{"compound": "InAlO3", "space_group": "Cm, No. 8", "system": "ε = -2.25% along [001], all other strain components zero", "method": "PBE", "mean NN distance [angstrom]": 1.905, "distance from aluminum to the closest atom in its first coordination shell [angstrom]": 1.810, "longest Al bond length in the first coordination shell [angstrom]": 2.034}
{"compound": "Li7BiO6", "space_group": "R3, No. 146", "system": "in the unit cell of Li7TaO6", "method": "PBE", "mean NN distance [angstrom]": 1.891, "mean distance d_avg of the 6 nearest atoms from the Bi site [angstrom]": 2.115}